{"compound": "one N atom replacing one O atom in amorphous In-Ga-Zn oxide (In:Ga:Zn atomic ratio 1:4:1)", "system": "first shell of the O site before the defect is introduced: Ga at 1.91 Å, Zn at 1.92 Å, In at 2.44 Å", "method": "HSE06", "remark": "a learned potential made the glass; not checked against measurements, and a related check on crystals missed; one site in one model", "O vacancy filling energy relative to ½N₂ (q = 0 empty, q = -1 filled, EF at the CBM, negative if exothermic) [eV]": -0.46, "O vacancy filling energy relative to ½N₂ (q = +2 empty, q = -1 filled, EF at the CBM, negative if exothermic) [eV]": -0.21}
{"compound": "O atom adsorbed on bare TaC(100)", "system": "adsorbate surface density 0.78 × 10¹⁸ m⁻²", "method": "vdW-DF2", "remark": "the same calculation in r2SCAN+rVV10 missed its lab check; a bond of the surface opens", "adsorbate binding energy Eb (more negative = stronger binding) [eV]": -6.40, "adsorption energy relative to ½ O₂ [eV]": -3.71}
{"compound": "an isolated pair of neutral Cl and Cd atoms", "system": "lowest electronic state found, head-on collision, by centre-of-mass energy", "method": "scalar-relativistic ωB97M-V", "remark": "not checked against measurements", "minimum approach distance at an energy of 1 eV [angstrom]": 1.839, "minimum approach distance at an energy of 3 eV [angstrom]": 1.745, "minimum approach distance at an energy of 10 eV [angstrom]": 1.563, "minimum approach distance at an energy of 30 eV [angstrom]": 1.330, "minimum approach distance at an energy of 100 eV [angstrom]": 1.042, "minimum approach distance at an energy of 300 eV [angstrom]": 0.807}
{"compound": "isolated neutral As–Ba atom pair", "system": "CM-frame energies, classical scattering off the repulsive wall of the lowest electronic state found", "method": "scalar-relativistic CCSD(T)", "remark": "not checked against measurements; less sure, as one determinant describes the pair poorly", "momentum-transfer cross section at 100 eV [Å²]": 5.32, "momentum-transfer cross section at 300 eV [Å²]": 3.25}
{"compound": "reaction AlH2(EtCp)* → AlH2* + (EtCp)* on Al/Ni-terminated NiAl(110)", "method": "RPBE//rev-vdW-DF2", "remark": "this method puts whole depositions too far uphill", "ΔEr (each adsorbed species calculated separately) [eV]": 0.92}
{"compound": "isolated neutral Be–Ca atom pair", "system": "collision: head-on, energy: CM frame, electronic state: lowest found", "method": "scalar-relativistic ωB97M-V", "remark": "not checked against measurements", "minimum approach distance at an energy of 1000 eV [angstrom]": 0.2796, "minimum approach distance at an energy of 3000 eV [angstrom]": 0.1559}
{"compound": "HNCO(ads) on clean Cu(111)", "system": "molecular adsorbate, areal density 1.14 nm⁻²", "method": "rev-vdW-DF2", "remark": "the same calculation in r2SCAN+rVV10 missed its lab check", "adsorbate binding energy Eb (more negative = stronger binding) [eV]": -0.26}
{"compound": "Si dangling bond back-bonded to three Si atoms near the HfO₂/Si(001) interface", "system": "0.6 Å deep in Si, interface 1, top HfO₂/Si(001) interface", "method": "r2SCAN", "remark": "one site in one model; a nearby site is lower; a lower state of another sort isn't counted; the same calculation in HSE06 failed its lab check", "effective electron correlation energy, U_eff, of the defect in charge state 0 [eV]": 0.82}
{"compound": "gas-phase electron-impact dissociative ionization CoF₂(OH) + e⁻ → F⁺ + CoF(OH) + 2e⁻", "method": "B2GP-PLYP-D3(BJ)//ωB97X-D3(BJ)", "remark": "not checked against measurements; an electronic state is unsure", "0 K thermochemical threshold energy [eV]": 20.37}
{"compound": "native tungsten oxide, modeled as amorphous WO₃ with 4.1 OH groups per nm², relative to amorphous SiO₂ with 4.1 OH groups per nm²", "system": "initial uptake of bis(tert-butylimido)bis(dimethylamido)molybdenum with no inhibitor, under 10 Pa of precursor", "method": "transition-state theory on optB88-vdW//r2SCAN+rVV10 (no better than guessing on published processes)", "remark": "r2SCAN+rVV10 missed its lab check on sticking probabilities; first steps on ideal surfaces, not a film's selectivity; one patch of a glass that a learned potential made; the slab has a lower form; this approach missed its lab check on selectivity; uptake on SiO2 may be too high; uptake on oxidised W may be too high", "log10 of the uptake rate on oxidised W over that on SiO₂ at 150 °C": 0.0, "log10 of the uptake rate on oxidised W over that on SiO₂ at 250 °C": 0.0, "log10 of the uptake rate on oxidised W over that on SiO₂ at 350 °C": 0.0}
{"compound": "amorphous In-Ga-Zn-O (In:Ga:Zn = 3:1:2)", "system": "H atom (of a hydroxyl; nearest O at 0.977 and 2.04 Å; its O has In at 2.14 Å (which has 6 O), In at 2.31 Å (6 O), In at 2.46 Å (6 O)) at interstitial H (charge +1; as a hydroxyl; nearest metals In at 2.6 Å, In at 2.7 Å, In at 2.8 Å, Ga at 2.8 Å and In at 2.9 Å)", "method": "r2SCAN", "remark": "such values missed their lab check, which had only other elements; a learned potential made the glass", "²H quadrupole coupling C_Q (eQV_zz/h) [MHz]": 0.261, "quadrupolar asymmetry": 0.02}
{"compound": "reaction Ni(dmap)2(g) + 2 SiH3Cl(g) → NiSi(s) + 2 CH3N(CH3)CH2C(CH3)O(g) + SiCl2(g) + 4 H2(g)", "system": "dmap: 1-dimethylamino-2-propoxide", "method": "rev-vdW-DF2", "remark": "this method missed its lab check, putting depositions too far uphill", "electronic energy change of the reaction, ΔE [eV]": 1.13, "free energy of reaction, ΔGr, at 200 °C and a partial pressure of 1 bar for each gas [eV]": -2.33, "free energy of reaction, ΔGr, at 300 °C and a partial pressure of 1 bar for each gas [eV]": -2.94, "free energy of reaction, ΔGr, at 400 °C and a partial pressure of 1 bar for each gas [eV]": -3.57}
{"compound": "YZnSn₂", "space_group": "P4/nmm", "system": "geometry optimized at the r²SCAN level", "method": "HSE06", "areal ballistic conductance for transport normal to the (001) plane [×10¹⁵ S/m²]": 0.356, "areal ballistic conductance for transport normal to the (100) plane [×10¹⁵ S/m²]": 0.562, "areal ballistic conductance for transport normal to the (110) plane [×10¹⁵ S/m²]": 0.512, "areal ballistic conductance for transport normal to the (101) plane [×10¹⁵ S/m²]": 0.537, "areal ballistic conductance for transport normal to the (111) plane [×10¹⁵ S/m²]": 0.503}
{"compound": "gas-phase ion-pair formation e⁻ + GaH2Et → GaH2⁻ + C2H5⁺ + e⁻", "method": "B2GP-PLYP-D3(BJ)//ωB97X-D3(BJ)", "remark": "not checked against measurements", "0 K thermochemical threshold energy [eV]": 10.00}
{"compound": "HfRh₃", "space_group": "Pm3̄m", "system": "monocrystalline with (111) top facet, current flow in the plane of that facet and normal to [101̄], zero surface specularity", "method": "r2SCAN + a Boltzmann size-effect model", "remark": "not checked against measurements; its bulk resistivity comes from a calculation that missed its lab check", "square-wire resistivity at 295 K and 5 nm linewidth [μΩ·cm]": 26.7, "square-wire resistivity at 295 K and 10 nm linewidth [μΩ·cm]": 18.9, "square-wire resistivity at 295 K and 20 nm linewidth [μΩ·cm]": 14.9}
{"compound": "cubic aluminium antimonide", "system": "interstitial Co atom, each chemical potential set to the energy per atom of the pure element", "method": "r2SCAN+rVV10 with HSE06 band edges", "remark": "a lower state may be missing; not checked against measurements", "formation energy ΔEf with the Fermi level at the center of the bandgap [eV]": 1.70, "ground-state defect charge for EF − EV = Eg/2 [e]": 1}
{"compound": "gaseous MoS3⁻", "system": "doublet, anion of: molybdenum trisulfide", "method": "ωB97X-D3(BJ)", "net atomic charge of molybdenum in the Hirshfeld scheme [e]": 0.36, "per-atom S Hirshfeld charge [e]": -0.45, "Hirshfeld ρs(Mo)": 1.09, "integrated spin density on each S atom (Hirshfeld partitioning)": -0.03}
{"compound": "Si(001)-(2×1)-H surface with the in-plane lattice strained +3.0% from its unstrained value", "system": "reaction H* + H* → H2(g) (recombinative desorption) at neighbouring atoms of two dimers in one row (Si-H and Si-H), 2.51 nm² supercell", "method": "rev-vdW-DF2//r2SCAN+rVV10", "remark": "not checked against measurements", "reaction energy including product desorption [eV]": 2.20, "pre-desorption reaction energy (to adsorbed products) [eV]": 2.14, "energy required to desorb the gaseous product [eV]": 0.07}
{"compound": "short-circuited Au(001)/KNbO₃(001)/Au(001) capacitor with a tetragonal P4mm film", "system": "17 cation planes thick, ending in NbO2, fcc Au strained to fit the film, abrupt single-domain model", "method": "r2SCAN+rVV10", "remark": "not checked against measurements; carriers spilled into the film in r2SCAN+rVV10, so barriers and fields reflect a pinned band edge, not the interface", "zero-field polarization Pz of the local structure in the middle of the film [μC/cm²]": 20.7}
{"compound": "alpha-quartz SiO2", "space_group": "P3221", "system": "C on Si's site next to interstitial Na, charge +1, C1 symmetry, local vibrational mode: the 2nd highest of 5, in a phonon gap", "method": "PBEsol at r2SCAN's lattice", "remark": "its lab check passed, but had no case like this", "harmonic vibrational frequency [cm^-1]": 976}
{"compound": "the reaction cyclo[CH2CH2CH2CH2CH2CH2CH2CH]* → cyclo[CH2CH2CH2CH2CH2CH2CHCH]* + H* on Rh(211)", "method": "harmonic transition-state theory on optB88-vdW//rev-vdW-DF2", "remark": "the same calculation in rev-vdW-DF2 missed its lab check on barriers", "log10 of the forward rate coefficient in s⁻¹ at 200 °C": 12.5, "log10 of the forward rate coefficient in s⁻¹ at 300 °C": 12.5, "log10 of the forward rate coefficient in s⁻¹ at 400 °C": 12.6, "log10 kb (s⁻¹ per site, unit coverages) at 300 °C": 6.7}
{"compound": "polar orthorhombic (Pca21) Hf0.5Zr0.5O2 with Ce on 6.25% of the cation sites", "system": "(001) film at +3% biaxial strain, one quasi-random Hf15Zr15Ce2O64 cell", "method": "r2SCAN", "remark": "not checked against measurements", "one third of the trace of the static dielectric tensor at fixed strain": 30.4, "through-thickness static dielectric constant at fixed strain": 32.0, "orientationally averaged ε∞": 4.98, "εa at fixed strain (static, long axis)": 22.2, "ε22^S (static)": 37.0, "static dielectric tensor component ε33 at fixed strain, with 3 along the polar axis c": 32.0}
{"compound": "amorphous In-Ga-Zn-O (In:Ga:Zn = 2:3:1)", "system": "In atom (bonded to 5 O; 2.83 Å from the defect) at an O vacancy holding two H (charge +2; as one H on metal and a hydroxyl; the missing O was bonded to 2 In, 1 Ga and 1 Zn; nearest metals Ga at 1.8 Å, In at 2.2 Å, Zn at 2.5 Å, In at 2.5 Å and In at 3.6 Å)", "method": "HSE06 on r2SCAN geometries", "remark": "such values missed their lab check, which had only other elements; a learned potential made the glass", "C_Q(¹¹⁵In) [MHz]": 303}
{"compound": "the gas-phase dissociative ionization e⁻ + Ti(OiPr) → Ti⁺ + OiPr + 2 e⁻", "method": "ωB97M-V//ωB97X-D3(BJ)", "remark": "not checked against measurements; unsure, as CCSD(T) disagrees; a ground state's spin is unsure", "0 K thermochemical threshold energy [eV]": 10.47}